| compound | method | remark | 200 °C forward rate constant, log10(k/s⁻¹) | 300 °C forward rate constant, log10(k/s⁻¹) | 400 °C forward rate constant, log10(k/s⁻¹) | log10 of the reverse rate constant in s⁻¹ at 300 °C, per site at unit coverages |
|---|---|---|---|---|---|---|
| cyclo[C(CH2CH3)(SiCl2)CHCHCHCH]* dissociation to (EtCp)* and SiCl2* over Ru/Si-terminated RuSi(110) in the CsCl structure | harmonic transition-state theory on r2SCAN+rVV10//rev-vdW-DF2 | the same calculation in rev-vdW-DF2 missed its lab check on barriers | 1.2 | 3.5 | 5.1 | 2.6 |
| elementary step cyclo[C(C(C)(CH2))CHCHCCHCH]* -> cyclo[C(C(C)(CH))CHCHCCHCH]* + H* on the Ru(10-11) surface | harmonic transition-state theory on r2SCAN+rVV10//rev-vdW-DF2 | the same calculation in rev-vdW-DF2 missed its lab check on barriers | 6.1 | 7.4 | 8.3 | 5.3 |